Calculated properties

When YPdAl (P31m) is calculated with PBEsol, the density of states within about 0.4 eV of the Fermi level is 0.667 states/eV per atom.

When Ti₂GaAs₃ (P-6m2) is calculated with MS2, the density of states within about 0.4 eV of the Fermi level is 0.565 states/eV per atom.

We ran PBEsol on WMo₂Si₆ (C222) and found that its volume is 13.3 Å³ per atom.

We ran HSE06@PBE on a 2D form of HfSn₂Se₆ (C2/m) (2-layer slab) and found that its calculated band gap is 0.89 eV.